Calculated properties

PET-MAD-S 1.6 (machine-learned potential) predicts that ThCaF₆ (Fm3̄m) has an enthalpy of formation of -4.32 eV per atom.

AM05 gives ZnGaNi₂ (P6₃/mmc) (remark: doubtful: it includes the strain energy of another functional's geometry) an enthalpy of formation of -0.26 eV per atom.

DFT-HSE06 predicts that NaAlI4 (I-4) has an enthalpy of formation of -1.10 eV per atom.

DFT-HSE06 predicts that MgCu3B (Pm-3m) (remark: doubtful: it includes the strain energy of another functional's geometry) has an enthalpy of formation of 0.08 eV per atom.